First-principles data

Calculations on an In atom (neighbours O at 2.07, 2.10, 2.13, 2.15 and 2.17 Å; nearest metal Ga at 3.02 Å; 2.26 Å from the defect) at an O vacancy (charge +2; the missing O was bonded to 1 In, 1 Ga and 1 Zn; nearest metals Zn at 2.0 Å, In at 2.3 Å, Ga at 2.9 Å, Zn at 3.2 Å and Ga at 3.3 Å) in amorphous InGaZnO₄ with a low mass density of 4.75 g cm⁻³ with r2SCAN meta-GGA (remark: not checked against measurements; a learned potential made the glass; without the cell's charged background, about 0.2 eV higher per unit of positive charge; with the core hole its sign may differ) yield an initial-state ΔBE(In 1s) vs. the In mean in the defect-free film of 0.49 eV and an initial-state In 1s core-level shift (CLS) from the same atom's binding energy in the pristine structure of 0.54 eV.